Simulation summary

formula  space group  method  theoretical bandgap [eV]
MgBiSbF$_8$  No. 8  rVV10  4.2